DFT results

InPd2Hf (space group P4/mmm, tetragonal), point defect Al_In, +1.6% biaxial strain in the (001) plane (indexed on the ordered cell), 1 in 8 | DFT-PBEsol | substitution energy E_sub: -0.14 eV
lanthanum yttriate(10-11) (space group P6/mmm, hexagonal), 8.1 Å thick layer | DFT-PBEsol | electron affinity: 1.54 eV
FeSr2O3Br (space group P4/nmm, tetragonal), two-dimensional structure, 2-layer-thick film | BEEF-vdW | magnetic moment per atom: 0.65 μB/atom
WTa5 (space group P4/mmm, tetragonal) | PET-OMat-S (machine-learned potential) | ΔEf: -0.03 eV per atom